Ag_i in amorphous GeSe, total charge +1, sample mean over the set of cells by r2SCAN meta-GGA (remark: a learned potential made the glass) → Bader charge of Ag (at the transition state of migration) 0.29 e, net spin moment (at the transition state of migration) 0.0 μB, distance from Ag to its nearest atom (at the transition state of migration) 2.55 Å, strain energy of the glass (at the transition state of migration) 0.35 eV
TiSi2 (space group No. 63), Ag on the Ti site (Ag_Ti) by r2SCAN meta-GGA → Bader charge of Ag -0.22 e, magnetic moment of Ag 0 μB, relaxation volume 9.5 Å³, shortest Ag-Si distance 2.45 Å, shortest Ag-Ti distance 3.11 Å
Ag_i in amorphous Si2N2O, defect charge -1, energetically preferred site of each cell, arithmetic mean over cells by r2SCAN meta-GGA (remark: a learned potential made the glass; the guest binds to a flaw of the glass in some cells) → Bader charge of Ag 0.26 e, net spin moment 0.0 μB
Ag substituting for Zr in amorphous Zr41Si11N48, averaged over the different sites by r2SCAN meta-GGA (remark: a learned potential made the glass) → Bader charge of Ag 0.10 e, Bader volume of Ag 19.7 Å³, magnetic moment of Ag 0 μB, distance from Ag to its nearest atom 2.24 Å
adsorbate-free Ag(111), surface Ag atom (bonded to 9 Ag, and to Cl of the adsorbate; level with the adsorbate-free surface's top heavy atom; one of 3 alike) beside the adsorbed product of the step MoO2Cl2 → MoO2Cl* + Cl*, adsorbate coverage of 0.87 per nm² by r²SCAN on r²SCAN+rVV10 geometries (remark: the product may have lower forms) → Bader charge of Ag (ground state) 0.13 e, Bader charge of Ag (with the core hole, counting its charge) 0.56 e, range of the initial-state Ag 3d5/2 shifts over the like atoms (highest less lowest) 0.06 eV